- Ge1 Ni1 Ti1 (P4/nmm, no. 129): OFR2 DOS within ~0.4 eV of EF 0.567 states/eV per atom